Calculated properties

Crystal & Space group & System & Functional & Remark & Result & experiment \\
\hline
KGaTe2 & I4/mcm & - & r2SCAN+rVV10 & - & mean surface energy of the equilibrium shape 0.35 J/m²; share of the equilibrium shape on its main form of face 46 %; flatness of the equilibrium shape 1; elongation of the equilibrium shape 1.46; sphericity of the equilibrium shape 0.95; formation energy of a 5 nm particle -0.752 eV per atom & - \\
In2O3 & Pbcn & - & r2SCAN+rVV10 & - & mean surface energy of the equilibrium shape 1.66 J/m²; share of the equilibrium shape on its main form of face 25 %; flatness of the equilibrium shape 1.06; elongation of the equilibrium shape 1.03; sphericity of the equilibrium shape 0.96; formation energy of a 5 nm particle -1.723 eV per atom & - \\
Rb$_2$NpO$_4$ & No. 139 & - & DFT-r2SCAN & - & mean surface energy of the equilibrium shape 0.31 J/m²; share of the equilibrium shape on its main form of face 67 %; elongation of the equilibrium shape 1 & - \\
In$_2$S$_3$ (indium sulphide) & No. 206 & - & r2SCAN+rVV10 & - & mean surface energy of the equilibrium shape 0.46 J/m²; flatness of the equilibrium shape 1; elongation of the equilibrium shape 1; formation energy of a 5 nm particle -0.632 eV per atom & - \\
LiMgHf$_2$B$_5$ & No. 164 & - & DFT-r2SCAN & - & mean surface energy of the equilibrium shape 0.81 J/m²; share of the equilibrium shape on its main form of face 77 %; flatness of the equilibrium shape 7.29; elongation of the equilibrium shape 1; sphericity of the equilibrium shape 0.52; formation energy of a 5 nm particle -0.619 eV per atom & - \\
calcium metaborate(I) & - & - & r2SCAN+rVV10 & - & mean surface energy of the equilibrium shape 0.82 J/m²; share of the equilibrium shape on its main form of face 33 %; flatness of the equilibrium shape 1.55; elongation of the equilibrium shape 1.12; sphericity of the equilibrium shape 0.85; formation energy of a 5 nm particle -2.871 eV per atom & - \\
TeO$_2$ (tellurium(IV) oxide) & No. 60 & - & r2SCAN+rVV10 & - & mean surface energy of the equilibrium shape 0.35 J/m²; share of the equilibrium shape on its main form of face 71 %; flatness of the equilibrium shape 1.22; elongation of the equilibrium shape 1.78; sphericity of the equilibrium shape 0.79; formation energy of a 5 nm particle -1.064 eV per atom & - \\
CsBaMgF$_5$ & No. 129 & - & r2SCAN+rVV10 & - & mean surface energy of the equilibrium shape 0.36 J/m²; share of the equilibrium shape on its main form of face 57 %; flatness of the equilibrium shape 2.85; elongation of the equilibrium shape 1; sphericity of the equilibrium shape 0.76; formation energy of a 5 nm particle -3.750 eV per atom & - \\
Rb$_2$PtTeO$_5$ & No. 63 & - & DFT-r2SCAN & - & mean surface energy of the equilibrium shape 0.48 J/m²; share of the equilibrium shape on its main form of face 43 %; flatness of the equilibrium shape 1.26; sphericity of the equilibrium shape 0.80; formation energy of a 5 nm particle -1.220 eV per atom & - \\
CsNaCa6Ge2As2 & P2/m & face: (2 1 1) & DFT-r2SCAN & - & mean surface energy of the equilibrium shape 0.18 J/m²; share of the equilibrium shape on its main form of face 72 %; flatness of the equilibrium shape 4.9; elongation of the equilibrium shape 1.02; sphericity of the equilibrium shape 0.60; formation energy of a 5 nm particle -0.775 eV per atom & - \\
SrNiO$_3$ (strontium nickelate) & No. 62 & - & r2SCAN+U & - & mean surface energy of the equilibrium shape 0.96 J/m²; share of the equilibrium shape on its main form of face 51 %; flatness of the equilibrium shape 1.06; elongation of the equilibrium shape 2.47; sphericity of the equilibrium shape 0.83; formation energy of a 5 nm particle -1.767 eV per atom & - \\
Li$_6$Ca$_2$Rh$_6$As$_7$ & No. 174 & face: (0 0 1) & r2SCAN+rVV10 & - & mean surface energy of the equilibrium shape 1.14 J/m²; flatness of the equilibrium shape 1.06; elongation of the equilibrium shape 1; sphericity of the equilibrium shape 0.95; formation energy of a 5 nm particle -0.609 eV per atom; share of the equilibrium shape on {0001} 8 % & - \\
K$_3$TaSe$_4$ & No. 31 & - & r2SCAN+rVV10 & - & mean surface energy of the equilibrium shape 0.19 J/m²; flatness of the equilibrium shape 1.02 & - \\
FePd2 & P-3m1 & - & DFT-r2SCAN & - & mean surface energy of the equilibrium shape 1.48 J/m²; share of the equilibrium shape on its main form of face 42 %; flatness of the equilibrium shape 1.27; elongation of the equilibrium shape 1; sphericity of the equilibrium shape 0.90; formation energy of a 5 nm particle 0.065 eV per atom & - \\
CsZr$_4$N$_5$ & No. 194 & - & r2SCAN+rVV10 & - & mean surface energy of the equilibrium shape 0.63 J/m²; share of the equilibrium shape on its main form of face 79 %; elongation of the equilibrium shape 1 & - \\
Li2BeC6H3 & P-3c1 & face: (0 0 1) & r2SCAN+rVV10 & with most of the surface rearranged & mean surface energy of the equilibrium shape 0.49 J/m²; share of the equilibrium shape on its main form of face 57 %; flatness of the equilibrium shape 2.11; elongation of the equilibrium shape 1; formation energy of a 5 nm particle -0.029 eV per atom; share of the equilibrium shape on {0001} 43 % & - \\
K$_2$SnS$_3$ (potassium trithiostannate) & No. 2 & - & r2SCAN+rVV10 & - & mean surface energy of the equilibrium shape 0.26 J/m²; share of the equilibrium shape on its main form of face 19 %; flatness of the equilibrium shape 1.31; elongation of the equilibrium shape 1.24; sphericity of the equilibrium shape 0.88; formation energy of a 5 nm particle -1.037 eV per atom & - \\
B$_7$AsO$_{12}$ & No. 2 & - & DFT-r2SCAN & with most of the surface rearranged & mean surface energy of the equilibrium shape 0.22 J/m²; share of the equilibrium shape on its main form of face 36 %; flatness of the equilibrium shape 1.14; elongation of the equilibrium shape 1.7; sphericity of the equilibrium shape 0.76; formation energy of a 5 nm particle -2.330 eV per atom & - \\
Ta$_8$SbS & No. 99 & - & DFT-r2SCAN & - & mean surface energy of the equilibrium shape 0.57 J/m²; share of the equilibrium shape on its main form of face 81 %; flatness of the equilibrium shape 7.89; elongation of the equilibrium shape 1; sphericity of the equilibrium shape 0.49; formation energy of a 5 nm particle -0.084 eV per atom & - \\
Cu$_3$Sn & No. 129 & - & DFT-r2SCAN & - & mean surface energy of the equilibrium shape 0.73 J/m²; share of the equilibrium shape on its main form of face 49 %; flatness of the equilibrium shape 2.4; elongation of the equilibrium shape 1; sphericity of the equilibrium shape 0.83; formation energy of a 5 nm particle 0.216 eV per atom & - \\
Nb$_9$Se$_2$S$_2$ & No. 12 & - & DFT-r2SCAN & - & mean surface energy of the equilibrium shape 0.63 J/m²; share of the equilibrium shape on its main form of face 65 %; flatness of the equilibrium shape 4.05; elongation of the equilibrium shape 1.17; sphericity of the equilibrium shape 0.64; formation energy of a 5 nm particle -0.498 eV per atom & - \\
CsBa$_{20}$O$_{20}$ & No. 69 & - & r2SCAN+rVV10 & - & mean surface energy of the equilibrium shape 0.16 J/m²; share of the equilibrium shape on its main form of face 74 %; flatness of the equilibrium shape 5.82; elongation of the equilibrium shape 1; sphericity of the equilibrium shape 0.56; formation energy of a 5 nm particle -2.606 eV per atom & - \\
LiCuO$_2$ & No. 63 & - & DFT-r2SCAN & - & mean surface energy of the equilibrium shape 0.56 J/m²; share of the equilibrium shape on its main form of face 58 %; flatness of the equilibrium shape 2; elongation of the equilibrium shape 2.15; sphericity of the equilibrium shape 0.69; formation energy of a 5 nm particle -1.194 eV per atom & - \\
KAgIn$_2$S$_4$ & No. 121 & face: (0 0 1) & r2SCAN+rVV10 & with most of the surface rearranged & mean surface energy of the equilibrium shape 0.31 J/m²; share of the equilibrium shape on its main form of face 58 %; flatness of the equilibrium shape 1.27; elongation of the equilibrium shape 1; sphericity of the equilibrium shape 0.83; formation energy of a 5 nm particle -0.679 eV per atom & - \\
LaLuTeO6 & P212121 & - & DFT-r2SCAN & - & mean surface energy of the equilibrium shape 1.16 J/m²; share of the equilibrium shape on its main form of face 29 %; flatness of the equilibrium shape 1.04; elongation of the equilibrium shape 1.01; sphericity of the equilibrium shape 0.95; formation energy of a 5 nm particle -2.619 eV per atom & - \\
Na$_3$V(SO$_4$)$_3$ & No. 148 & - & DFT-r2SCAN & - & mean surface energy of the equilibrium shape 0.37 J/m²; share of the equilibrium shape on its main form of face 67 %; flatness of the equilibrium shape 1; elongation of the equilibrium shape 2.04; formation energy of a 5 nm particle -1.870 eV per atom & - \\
Ag$_{14}$Te & No. 129 & - & r2SCAN+rVV10 & - & mean surface energy of the equilibrium shape 0.76 J/m²; share of the equilibrium shape on its main form of face 51 %; flatness of the equilibrium shape 2.46; elongation of the equilibrium shape 1; sphericity of the equilibrium shape 0.81; formation energy of a 5 nm particle 0.117 eV per atom & - \\
CsTiTe$_2$ & No. 166 & - & r2SCAN+rVV10 & - & mean surface energy of the equilibrium shape 0.25 J/m²; share of the equilibrium shape on its main form of face 53 %; flatness of the equilibrium shape 1; elongation of the equilibrium shape 1.44; sphericity of the equilibrium shape 0.88; formation energy of a 5 nm particle -0.956 eV per atom & - \\
LiTaO$_2$ & No. 166 & - & DFT-r2SCAN & - & mean surface energy of the equilibrium shape 1.70 J/m²; share of the equilibrium shape on its main form of face 39 %; flatness of the equilibrium shape 1.6; elongation of the equilibrium shape 1; sphericity of the equilibrium shape 0.89; formation energy of a 5 nm particle -2.426 eV per atom & - \\
Fe$_{18}$CoGa$_4$Te$_4$ & No. 123 & - & DFT-r2SCAN & - & mean surface energy of the equilibrium shape 0.98 J/m²; flatness of the equilibrium shape 1; elongation of the equilibrium shape 1.58; formation energy of a 5 nm particle 0.103 eV per atom & - \\
AlO(OH) & I4/m & - & DFT-r2SCAN & - & mean surface energy of the equilibrium shape 0.27 J/m²; share of the equilibrium shape on its main form of face 90 %; flatness of the equilibrium shape 1; elongation of the equilibrium shape 5.52; sphericity of the equilibrium shape 0.64; formation energy of a 5 nm particle -2.401 eV per atom & AlO(OH) (boehmite, Cmcm): mean surface energy = 0.5 J/m² \\
Fe$_2$MnGa & No. 123 & - & DFT-r2SCAN & - & mean surface energy of the equilibrium shape 1.93 J/m²; share of the equilibrium shape on its main form of face 47 %; flatness of the equilibrium shape 1; elongation of the equilibrium shape 1.03; sphericity of the equilibrium shape 0.96; formation energy of a 5 nm particle 0.080 eV per atom & - \\